First-principles data

When MgGa2 (P6/mmm, hexagonal) is calculated with BLYP, the formation energy per atom is -0.06 eV atom⁻¹. In the lab, MgGa2 (phase not stated) shows a formation enthalpy of -34.2 kJ/mol (referred to solid Mg and solid Ga). When AuAg2Zn (I4/mmm, tetragonal) is calculated with DFT-PBEsol, the atomic volume is 16.1 Å3/atom.